Computed values

Calculations on the reaction Nb(CH3NCH2)(N(CH3)2)4* → Nb(N(CH3)2)4* + CH3NCH2* on Si-terminated NbSi2(10-12) with RPBE//rev-vdW-DF2 (remark: the barrier may be far too high, as the path may not begin at the reactant's lowest pose) yield an Ea from the adsorbed reactant of 0.85 eV. With r²SCAN+rVV10//rev-vdW-DF2, we obtain for bond scission in SiBrI* yielding SiBr* + I* on hexagonal MoSi2(10-11) terminated by Si atoms (remark: the same calculation in rev-vdW-DF2 missed its lab check; the surface itself rearranges; the saddle has no imaginary mode on a rigid slab; the barrier may be too low, as DFT didn't follow the whole path) an Ea from the adsorbed reactant of 0.28 eV. Calculations on SiH3SiH2SiH2(a) → SiH2SiH2(a) + SiH3(a) at the Si-terminated Mo3Si(110) surface with r²SCAN+rVV10//rev-vdW-DF2 (remark: the same calculation in rev-vdW-DF2 missed its lab check; an adsorbate has partly split) yield an Ea from the adsorbed reactant of 0.20 eV. Calculations on the elementary step MoO(N(CH3)2)* → Mo(N(CH3)2)* + O* over Mo(111) with optB88-vdW//rev-vdW-DF2 (remark: the same calculation in rev-vdW-DF2 missed its lab check) yield an Ea from the adsorbed reactant of 0.89 eV. With rev-vdW-DF2, we obtain for the dissociation of adsorbed HCO into adsorbed CH and O on Co(0001) (remark: this method missed its lab check) an Ea from the adsorbed reactant of 0.65 eV. Calculations on the elementary step cyclo[C(CC)CCCHCHCH]* → cyclo[CCCCHCHCH]* + C2* over Ru(10-15) with RPBE//rev-vdW-DF2 yield an Ea from the adsorbed reactant of 1.32 eV. Calculations on the dissociation step *Si(CH3)2 → *SiCH3 + *CH3 on the (111) facet of Ir with optB88-vdW//rev-vdW-DF2 (remark: the same calculation in rev-vdW-DF2 missed its lab check) yield an Ea from the adsorbed reactant of 0.31 eV. With rev-vdW-DF2, we obtain for the elementary step Cu(acac)2* → Cu(CH3C(O)CHC(CH2)O)(acac)* + H* over Cu(111) (acac: acetylacetonate) (remark: this method missed its lab check) an Ea from the adsorbed reactant of 1.10 eV and an energy of the activated complex relative to the reactant in the gas phase of -0.45 eV. Calculations on the reaction Rh(acac)(CO)* → Rh(acac)* + CO* on Rh(211) (acac: acetylacetonate) with rev-vdW-DF2 (remark: this method missed its lab check) yield an Ea from the adsorbed reactant of 0.32 eV. With rev-vdW-DF2, we obtain for Cl loss from adsorbed MoCl5 to give MoCl4* and Cl* on β-Mo2N(001) with Mo/N termination (remark: this method missed its lab check; it probably has a faster way to split) an Ea from the adsorbed reactant of 0.33 eV and an energy of the activated complex relative to the reactant in the gas phase of -6.41 eV. Calculations on the reaction Si(CH3)2* → SiCH3* + CH3* on W(110) with rev-vdW-DF2 (remark: this method missed its lab check) yield an Ea from the adsorbed reactant of 0.16 eV. Calculations on the surface reaction AlCl3F* → AlCl3* + F* on the Al-terminated γ-TiAl(110) surface with RPBE//rev-vdW-DF2 yield an Ea from the adsorbed reactant of 0.23 eV. Calculations on the reaction CHNH2* → NH2* + CH* on Al/Sc-terminated Al3Sc(111) with r²SCAN+rVV10//rev-vdW-DF2 (remark: the same calculation in rev-vdW-DF2 missed its lab check) yield an Ea from the adsorbed reactant of 1.20 eV. Calculations on the reaction SiF2N(CH3)2* → SiFN(CH3)2* + F* on Si-terminated C54-TiSi2(111) with optB88-vdW//rev-vdW-DF2 (remark: the same calculation in rev-vdW-DF2 missed its lab check) yield an Ea from the adsorbed reactant of 0.84 eV. With r²SCAN+rVV10//rev-vdW-DF2, we obtain for the surface reaction PF2* → PF* + F* on the Si-terminated MnP-type RhSi(011) surface (axes b < a < c) (remark: the same calculation in rev-vdW-DF2 missed its lab check) an Ea from the adsorbed reactant of 0.39 eV. With RPBE//rev-vdW-DF2, we obtain for the dissociation of AlH(N(CH3)2)* into Al(N(CH3)2)* and H* on Al/Ni-terminated NiAl(110) (remark: the top lies below the separated reactants or products) an Ea from the adsorbed reactant of -0.04 eV. With r²SCAN+rVV10//rev-vdW-DF2, we obtain for *Al(C2H5)3I → *Al(C2H5)3 + *I on theta-CuAl2(001) (Al-terminated) (remark: the same calculation in rev-vdW-DF2 missed its lab check; only an estimate, as no saddle converged) an Ea from the adsorbed reactant of 0.55 eV. Calculations on the dissociation step *Co(CH2CHCH2)(CO) → *Co(CH2CHCH2) + *CO on the (110) facet of CoAl terminated by both Al and Co with r²SCAN+rVV10//rev-vdW-DF2 (remark: the same calculation in rev-vdW-DF2 missed its lab check; the energy of spin polarization is rev-vdW-DF2's; the program warned about an electronic state; may be too high, as its change with spin is borrowed; the slab's lower magnetic state isn't used) yield an Ea from the adsorbed reactant of 0.36 eV. Calculations on the reaction Ta(NH2)Cl4* → Ta(NH2)Cl3* + Cl* on N-terminated ε-TaN(10-11) with RPBE//rev-vdW-DF2 (remark: a bond is so stretched that an adsorbate may be little more than its pieces) yield an Ea from the adsorbed reactant of 0.07 eV. Calculations on SiCl2OH* → SiCl2* + OH* on Ru/Si-terminated RuSi(110) with the CsCl structure with optB88-vdW//rev-vdW-DF2 (remark: the same calculation in rev-vdW-DF2 missed its lab check) yield an Ea from the adsorbed reactant of 0.91 eV. With rev-vdW-DF2, we obtain for CH3CH(a) → CH3(a) + CH(a) at the Al-terminated RuAl(100) surface (remark: this method missed its lab check) an Ea from the adsorbed reactant of 1.51 eV. With optB88-vdW//rev-vdW-DF2, we obtain for Ni/Si-terminated NiSi(111): SiH3OC(CH3)(CHC(CH3)(O))* -> acac* + SiH3* (acac: acetylacetonate) (remark: the same calculation in rev-vdW-DF2 missed its lab check; a lower, chelated state may have been missed) an Ea from the adsorbed reactant of 0.45 eV. Calculations on the reaction CCHCHCHC* → CHCHC* + CHC* on Si-terminated NiSi2(111) with rev-vdW-DF2 (remark: this method missed its lab check; the surface itself rearranges) yield an Ea from the adsorbed reactant of 1.20 eV. With rev-vdW-DF2, we obtain for loss of one O atom from adsorbed WOI3 to the surface, forming WI3* and O*, on Si-terminated WSi2(112) in the tetragonal phase (remark: this method missed its lab check; the surface itself rearranges; the saddle has no imaginary mode on a rigid slab) an Ea from the adsorbed reactant of 0.24 eV.